Computed values

PBEsol on r²SCAN+rVV10 geometries predicts that KTaO$_3$ perovskite ((001) film, +2% biaxial epitaxial strain, Amm2, a$_{pc}$ ≤ b$_{pc}$) (remark: this method missed its lab check) has a high-frequency dielectric constant along a of 5.01, an ion-clamped dielectric constant along b of 5.01 and an ε$_∞$ (E ∥ c) of 5.27.
LDA predicts that Ti-site co-substituted SrTiO$_3$ perovskite (1 Mg + 2 Nb, 8-f.u. cell) (most stable configuration found, fully relaxed, P1 symmetry, pseudocubic a ≤ b ≤ c) (remark: the same calculation in PBEsol on the r2SCAN+rVV10 structure missed its lab check) has a high-frequency dielectric constant along a of 5.73, an ion-clamped dielectric constant along b of 5.73 and an ε$_∞$ (E ∥ c) of 5.65.
PBEsol on r²SCAN+rVV10 geometries gives TiO$_2$:Sn (rutile, 1 Sn_Ti in 8 f.u.) ((001) film at -2% biaxial strain, space group Immm, the ideal rutile cell's axes a ≤ b) (remark: this method missed its lab check; functionals give different space groups) a high-frequency dielectric constant along a of 7.05, an ion-clamped dielectric constant along b of 7.05 and an ε$_∞$ (E ∥ c) of 8.05.
LDA predicts that the anatase polymorph of TiO$_2$ with substitution of 1 Ti by Bi and 1 O by F in every 8 formula units (energetically most favorable arrangement found, no external stress, Cm space group, axes of the anatase parent cell with a ≤ b) (remark: the same calculation in PBEsol on the r2SCAN+rVV10 structure missed its lab check; functionals give different space groups) has a high-frequency dielectric constant along a of 6.08, an ion-clamped dielectric constant along b of 6.73 and an ε$_∞$ (E ∥ c) of 6.30.
PBEsol predicts that Er-doped anatase TiO$_2$ with 2 Er substituting for Ti and 1 oxygen vacancy per 12 formula units (energetically preferred among sampled configurations, mechanically free, P1 structure, axes a ≤ b of the anatase parent cell) (remark: the same calculation in PBEsol on the r2SCAN+rVV10 structure missed its lab check) has a high-frequency dielectric constant along a of 5.80, an ion-clamped dielectric constant along b of 5.25 and an ε$_∞$ (E ∥ c) of 5.33.
PBEsol predicts that anatase-type TiO$_2$ with Ti-site co-doping by 4 Sc and 4 Ta per 8 formula units (minimum-energy configuration among those examined, no residual stress, sp. gr. P2/c, anatase parent-cell axes (a ≤ b)) (remark: the same calculation in PBEsol on the r2SCAN+rVV10 structure missed its lab check) has a high-frequency dielectric constant along a of 4.60, an ion-clamped dielectric constant along b of 4.60 and an ε$_∞$ (E ∥ c) of 4.48.
LDA predicts that perovskite CaTiO$_3$ with 1 substitutional Y_Ti and 1 interstitial H in 8 formula units (most stable configuration found, fully relaxed, P1 symmetry, pseudocubic a ≤ b ≤ c) (remark: the same calculation in PBEsol on the r2SCAN+rVV10 structure missed its lab check) has a high-frequency dielectric constant along a of 5.62, an ion-clamped dielectric constant along b of 5.51 and an ε$_∞$ (E ∥ c) of 5.51.
PBEsol predicts that perovskite (SrTiO$_3$)_8 containing 1 Ti-site In and 1 O-site F (most stable configuration found, fully relaxed, P1 symmetry, pseudocubic a ≤ b ≤ c) (remark: the same calculation in PBEsol on the r2SCAN+rVV10 structure missed its lab check) has a high-frequency dielectric constant along a of 5.61, an ion-clamped dielectric constant along b of 5.57 and an ε$_∞$ (E ∥ c) of 5.32.
PBEsol on r²SCAN+rVV10 geometries predicts that (In, F) co-doped rutile TiO$_2$ with 2 In replacing Ti and 2 F replacing O in 8 formula units (lowest arrangement found, stress-free, space group Amm2, the ideal rutile cell's axes a ≤ b) (remark: this method missed its lab check) has a high-frequency dielectric constant along a of 5.89, an ion-clamped dielectric constant along b of 5.89 and an ε$_∞$ (E ∥ c) of 6.27.
PBEsol on r²SCAN+rVV10 geometries gives PbHfO$_3$ perovskite (fully optimized at 0 GPa, space group R3c, pseudocubic axes chosen so that a ≤ b ≤ c) (remark: this method missed its lab check) a high-frequency dielectric constant along a of 6.12, an ion-clamped dielectric constant along b of 6.12 and an ε$_∞$ (E ∥ c) of 6.11.
LDA predicts that rutile TiO2 ((101) film at +3% biaxial strain, space group P1, the ideal rutile cell's axes) (remark: the same calculation in PBEsol on the r2SCAN+rVV10 structure missed its lab check) has a high-frequency dielectric constant along a of 6.85, an ion-clamped dielectric constant along b of 6.94 and an ε$_∞$ (E ∥ c) of 8.74.
LDA predicts that anatase-type TiO$_2$ with Ti-site co-doping by 2 Sc and 1 Mo per 16 formula units (minimum-energy configuration among those examined, no residual stress, sp. gr. P$\bar{4}$m2, anatase parent-cell axes (a ≤ b)) (remark: the same calculation in PBEsol on the r2SCAN+rVV10 structure missed its lab check) has a high-frequency dielectric constant along a of 6.57, an ion-clamped dielectric constant along b of 6.57 and an ε$_∞$ (E ∥ c) of 5.99.
PBEsol gives Pb-substituted rutile TiO$_2$ with interstitial hydrogen (8-f.u. supercell, 1 Pb_Ti, 2 H_i) (lowest-energy configuration found, relaxed to zero stress, space group Cm, parent rutile axes with a ≤ b) (remark: the same calculation in PBEsol on the r2SCAN+rVV10 structure missed its lab check) a high-frequency dielectric constant along a of 5.84, an ion-clamped dielectric constant along b of 6.13 and an ε$_∞$ (E ∥ c) of 6.75.
PBEsol gives an anatase cell of 8 TiO$_2$ units with strontium replacing 1 of the titanium atoms and 2 H in the interstices (energetically preferred among sampled configurations, mechanically free, P2 structure, axes a ≤ b of the anatase parent cell) (remark: the same calculation in PBEsol on the r2SCAN+rVV10 structure missed its lab check) a high-frequency dielectric constant along a of 5.83, an ion-clamped dielectric constant along b of 5.83 and an ε$_∞$ (E ∥ c) of 5.35.
PBEsol on r²SCAN+rVV10 geometries gives SrTiO$_3$ perovskite ((111)-oriented film under -3% biaxial strain, space group C2/m, pseudocubic setting with a ≤ b ≤ c) (remark: this method missed its lab check) a high-frequency dielectric constant along a of 6.25, an ion-clamped dielectric constant along b of 6.35 and an ε$_∞$ (E ∥ c) of 6.35.
PBEsol gives anatase-type TiO$_2$ with Ti-site co-doping by 2 Sc and 1 Mo per 8 formula units (energetically most favorable arrangement found, no external stress, Cm space group, axes of the anatase parent cell with a ≤ b) (remark: the same calculation in PBEsol on the r2SCAN+rVV10 structure missed its lab check) a high-frequency dielectric constant along a of 6.27, an ion-clamped dielectric constant along b of 6.12 and an ε$_∞$ (E ∥ c) of 5.78.
LDA predicts that SrHfO$_3$ perovskite ((001) epilayer, +1% equibiaxial strain, Pnma, pseudocubic axes chosen so that a ≤ b) (remark: the same calculation in PBEsol on the r2SCAN+rVV10 structure missed its lab check) has a high-frequency dielectric constant along a of 4.48, an ion-clamped dielectric constant along b of 4.48 and an ε$_∞$ (E ∥ c) of 4.43.
LDA predicts that rutile TiO$_2$ with 2 Al_Ti and 1 V_O per 16-f.u. cell (lowest-energy configuration found, (110) film strained 50% of the way to the MoO$_2$ lattice, space group Cm, ideal rutile axes with a ≤ b) (remark: the same calculation in PBEsol on the r2SCAN+rVV10 structure missed its lab check; the rutile cell can't hold a distortion that may lower it; for one orientation of the dopants) has a high-frequency dielectric constant along a of 6.10, an ion-clamped dielectric constant along b of 6.10 and an ε$_∞$ (E ∥ c) of 7.65.
LDA gives Ruddlesden-Popper Ba3Zr2O7 (stress-free, space group Cmcm, the ideal Ruddlesden-Popper cell's axes a ≤ b) (remark: the same calculation in PBEsol on the r2SCAN+rVV10 structure missed its lab check; functionals give different space groups) a high-frequency dielectric constant along a of 4.67, an ion-clamped dielectric constant along b of 4.67 and an ε$_∞$ (E ∥ c) of 4.73.
LDA gives TiO$_2$:Si (rutile, 1 Si_Ti in 8 f.u.) ((110)-oriented film, in-plane lattice fixed to that of MoO$_2$, space group Cm (No. 8), axes as in undistorted rutile, chosen so that a ≤ b) (remark: the same calculation in PBEsol on the r2SCAN+rVV10 structure missed its lab check; for one orientation of the dopants) a high-frequency dielectric constant along a of 6.06, an ion-clamped dielectric constant along b of 6.06 and an ε$_∞$ (E ∥ c) of 7.70.
LDA predicts that an anatase cell of 8 TiO$_2$ units with indium replacing 2 of the titanium atoms and 2 H in the interstices (energetically preferred among sampled configurations, mechanically free, P1 structure, axes a ≤ b of the anatase parent cell) (remark: the same calculation in PBEsol on the r2SCAN+rVV10 structure missed its lab check) has a high-frequency dielectric constant along a of 5.69, an ion-clamped dielectric constant along b of 5.98 and an ε$_∞$ (E ∥ c) of 5.30.
LDA predicts that Sn-alloyed SrTiO$_3$ perovskite with 1 Sn on the Ti sublattice per 8 formula units (stress-free, space group R3, pseudocubic axes a ≤ b ≤ c) (remark: the same calculation in PBEsol on the r2SCAN+rVV10 structure missed its lab check) has a high-frequency dielectric constant along a of 5.90, an ion-clamped dielectric constant along b of 5.90 and an ε$_∞$ (E ∥ c) of 5.90.
LDA gives TiO$_2$:Hf (rutile, 1 Hf_Ti in 8 f.u.) ((110)-oriented film under 0% epitaxial strain, C2/m symmetry, axes of the ideal rutile cell, a ≤ b) (remark: the same calculation in PBEsol on the r2SCAN+rVV10 structure missed its lab check; for one orientation of the dopants) a high-frequency dielectric constant along a of 6.90, an ion-clamped dielectric constant along b of 6.90 and an ε$_∞$ (E ∥ c) of 8.19.
PBEsol predicts that (Al, F) co-doped rutile TiO$_2$ with 1 Al replacing Ti and 1 F replacing O in 8 formula units (most energetically favorable configuration examined, (001) film with 0% biaxial misfit strain, symmetry Cm, ideal rutile parent-cell axes a ≤ b) (remark: the same calculation in PBEsol on the r2SCAN+rVV10 structure missed its lab check) has a high-frequency dielectric constant along a of 6.25, an ion-clamped dielectric constant along b of 6.25 and an ε$_∞$ (E ∥ c) of 7.35.